Calculated properties

| Compound | Symmetry | Theory | Result |
|---|---|---|---|
| Ca2TlN | #63 | DFT (r2SCAN) | volume-normalised absorption cross-section of a small spherical particle in water over 400–700 nm 26 μm²/μm³; volume-normalised absorption cross-section of a small spherical particle in water over 700–1350 nm 4.3 μm²/μm³ |
| EuFe2Cl8 | P2/c | r2SCAN+U+rVV10 | total magnetic moment per atom 0.00 μB per atom |
| Ti3Pd2Cu2As4 | #6 | DFT (r2SCAN) | resistivity–mean free path product along the worst axis 50.2 ×10⁻¹⁶ Ω m² |
| La5Mg4Zn4 | #87 | DFT (r2SCAN) | K0 42 GPa |